Compound	Case	Theory	Remark	Total energy difference with respect to the polar Pca2_1 polymorph [meV per formula unit]
tetragonal (P42/nmc) Hf0.5Zr0.5O2 with Cd on 3.12% of the cation sites and compensating vacancies on 1.56% of the O sites	stress-free, one quasi-random Zr16Hf15CdO63 cell	r2SCAN+rVV10	this method missed its lab check	38.9
antipolar Pbca phase of HfO₂ with Al and Nb substituted on 3.12% and 3.12% of the cation sites, respectively	fully relaxed Hf₃₀AlNbO₆₄ supercell, one special quasi-random structure	PBEsol	not checked against measurements	-12.3
P21/c-phase HfO₂ with 6.25% of the cation sites taken by Y and 3.12% of the anion sites taken by F	fully relaxed Hf₃₀Y₂O₆₂F₂ supercell, one special quasi-random structure	HSE06 on r2SCAN+rVV10 geometries	not checked against measurements	-62.2
monoclinic (P21/c) HfO₂ where Y and Ti occupy 6.25% and 3.12% of the cation sites and compensating vacancies occupy 1.56% of the O sites	fully relaxed Hf₂₉Y₂TiO₆₃ supercell, one special quasi-random structure	HSE06 on r2SCAN+rVV10 geometries	not checked against measurements	-65.9
tetragonal (P42/nmc) Hf₀.₂₅Zr₀.₇₅O₂ doped with 3.12 at.% Ce (cation basis)	fully relaxed Zr₂₄Hf₇CeO₆₄ supercell, one special quasi-random structure	r2SCAN	the same calculation in r2SCAN+rVV10 missed its lab check	36.3
antipolar orthorhombic (Pbca) HfO2 with Y on 6.25% of the cation sites, Si on 3.12% of the cation sites and compensating vacancies on 1.56% of the O sites	stress-free, one quasi-random Hf29Y2SiO63 cell	LDA	not checked against measurements	-13.1
N-doped monoclinic Hf₀.₅Zr₀.₅O₂ (P21/c) with N on 3.12% of anion sites and charge-compensating vacancies on 1.56% of O sites	fully relaxed Hf₁₆Zr₁₆O₆₁N₂ supercell, one special quasi-random structure	PBEsol	not checked against measurements	-64.0
silicon-doped HfO₂, monoclinic P21/c polymorph, 3.12% cation-site doping	fully relaxed Hf₃₁SiO₆₄ supercell, one special quasi-random structure	r2SCAN+rVV10	not checked against measurements	-42.3
HfO₂:Al,Y (antipolar Pbca, Al = 6.25% of cations, Y = 6.25% of cations, compensating V_O = 3.12% of O sites)	fully relaxed Hf₂₈Al₂Y₂O₆₂ supercell, one special quasi-random structure	HSE06 on r2SCAN+rVV10 geometries	not checked against measurements; the polar phase is strongly distorted	-5.5
lutetium and niobium co-doped o-HfO₂ (Pbcn), dopant contents 3.12% Lu and 3.12% Nb of cation sites	fully relaxed Hf₃₀LuNbO₆₄ supercell, one special quasi-random structure	LDA	not checked against measurements	120.7
P21/c-phase ZrO₂ with 12.5% of the cation sites taken by Sc and 6.25% of the anion sites taken by F	fully relaxed Zr₂₈Sc₄O₆₀F₄ supercell, one special quasi-random structure	PBEsol	not checked against measurements	-49.9
Al/Nb co-substituted Hf₀.₅Zr₀.₅O₂ (monoclinic, P21/c) with cation fractions of 12.5% and 12.5%, respectively	fully relaxed Hf₁₂Zr₁₂Al₄Nb₄O₆₄ supercell, one special quasi-random structure	r2SCAN	not checked against measurements	-53.5
P21/c-phase Hf₀.₅Zr₀.₅O₂ with 6.25% of the cation sites taken by La and 3.12% of the anion sites taken by F	fully relaxed Hf₁₅Zr₁₅La₂O₆₂F₂ supercell, one special quasi-random structure	HSE06 on r2SCAN+rVV10 geometries	not checked against measurements	-49.0
cerium-doped Hf₀.₂₅Zr₀.₇₅O₂, monoclinic P21/c polymorph, 6.25% cation-site doping	fully relaxed Zr₂₃Hf₇Ce₂O₆₄ supercell, one special quasi-random structure	r2SCAN	not checked against measurements	-39.1
ZrO₂:La,Ce (antipolar Pbca, La = 6.25% of cations, Ce = 3.12% of cations, compensating V_O = 1.56% of O sites)	fully relaxed Zr₂₉La₂CeO₆₃ supercell, one special quasi-random structure	LDA	not checked against measurements	-4.1
cerium-doped ZrO₂, monoclinic P21/c polymorph, 9.38% cation-site doping	fully relaxed Zr₂₉Ce₃O₆₄ supercell, one special quasi-random structure	r2SCAN	not checked against measurements	-30.5
t-phase Hf₀.₅Zr₀.₅O₂ (P42/nmc) doped with 3.12% Al (cation-site basis) and 1.56% F (anion-site basis)	fully relaxed Zr₁₆Hf₁₅AlO₆₃F supercell, one special quasi-random structure	r2SCAN	the same calculation in r2SCAN+rVV10 missed its lab check; the tetragonal cell has distorted in this method	39.9
Hf₀.₅Zr₀.₅O₂ (Pbcn, SG 60) with tin at 6.25% of cation sites	fully relaxed Hf₁₅Zr₁₅Sn₂O₆₄ supercell, one special quasi-random structure	r2SCAN+rVV10	not checked against measurements	62.2
monoclinic (P21/c) ZrO2 with Sm on 18.8% of the cation sites and compensating vacancies on 4.69% of the O sites	stress-free, one quasi-random Zr26Sm6O61 cell	PBEsol	not checked against measurements; the polar phase is strongly distorted	-4.7
antipolar Pbca phase of ZrO₂ with La and Ta substituted on 6.25% and 6.25% of the cation sites, respectively	fully relaxed Zr₂₈La₂Ta₂O₆₄ supercell, one special quasi-random structure	HSE06 on r2SCAN+rVV10 geometries	not checked against measurements	-7.4
monoclinic (P21/c) HfO2 with Si on 3.12% of the cation sites and uncompensated vacancies on 1.56% of the O sites	stress-free, one quasi-random Hf31SiO63 cell	PBEsol	not checked against measurements	-54.8
tetragonal P42/nmc phase of Hf₀.₅Zr₀.₅O₂ with Mo substituting on 12.5% of the cation sublattice, charge-balanced by vacancies on 6.25% of the cation sites	fully relaxed Zr₁₄Hf₁₂Mo₄O₆₄ supercell, one special quasi-random structure	PBEsol	the same calculation in r2SCAN+rVV10 missed its lab check; the tetragonal cell is distorted, and is tetragonal only on average	-24.7
Hf₀.₅Zr₀.₅O₂ in the centrosymmetric orthorhombic Pbcn structure with tantalum substituting for 3.12% of the cations and nitrogen for 1.56% of the anions	fully relaxed Zr₁₆Hf₁₅TaO₆₃N supercell, one special quasi-random structure	r2SCAN	not checked against measurements	42.0
monoclinic (P21/c) Hf0.5Zr0.5O2 with Gd on 12.5% of the cation sites, Si on 6.25% of the cation sites and compensating vacancies on 3.12% of the O sites	stress-free, one quasi-random Hf13Zr13Gd4Si2O62 cell	PBEsol	not checked against measurements; a more distorted form of the stress-free polar phase is lower	-17.8
tetragonal P42/nmc ZrO₂ containing 12.5 substitutional Ge atoms per 100 cation sites (dopants successively filling adjacent cation sheets normal to the polar phase's [100] direction)	Zr₂₈Ge₄O₆₄ supercell, cell shape and volume relaxed to zero stress	LDA	the same calculation in r2SCAN+rVV10 missed its lab check	-1.5
HfO₂ (Pbcn, SG 60) with titanium at 12.5% of cation sites	fully relaxed Hf₂₈Ti₄O₆₄ supercell, one special quasi-random structure	LDA	not checked against measurements	82.1
tetragonal (P42/nmc) ZrO₂ doped with 12.5 at.% Ce (cation basis)	fully relaxed Zr₂₈Ce₄O₆₄ supercell, one special quasi-random structure	PBEsol	the same calculation in r2SCAN+rVV10 missed its lab check	4.1
tetragonal (P42/nmc) HfO2 with W on 6.25% of the cation sites and compensating vacancies on 3.12% of the cation sites	stress-free, one quasi-random Hf29W2O64 cell	LDA	the same calculation in r2SCAN+rVV10 missed its lab check; the tetragonal cell is distorted, and is tetragonal only on average	33.0
monoclinic HfO₂, space group P21/c, doped with iron (18.8% of cation sites) and containing 4.69% compensating oxygen vacancies	fully relaxed Hf₂₆Fe₆O₆₁ supercell, one special quasi-random structure	HSE06 on r2SCAN+rVV10 geometries	not checked against measurements	-81.9
gadolinium and tantalum co-doped o-HfO₂ (Pbcn), dopant contents 6.25% Gd and 6.25% Ta of cation sites	fully relaxed Hf₂₈Gd₂Ta₂O₆₄ supercell, one special quasi-random structure	r2SCAN+rVV10	not checked against measurements	61.0
tetragonal (P42/nmc) ZrO₂:In with In at a cation-site fraction of 12.5% and compensating V_O at an O-site fraction of 3.12%	fully relaxed Zr₂₈In₄O₆₂ supercell, one special quasi-random structure	r2SCAN+rVV10	this method missed its lab check	-10.3
monoclinic (P21/c) Hf₀.₅Zr₀.₅O₂ where La and Si occupy 6.25% and 3.12% of the cation sites and compensating vacancies occupy 1.56% of the O sites	fully relaxed Zr₁₅Hf₁₄La₂SiO₆₃ supercell, one special quasi-random structure	PBEsol	not checked against measurements	-32.8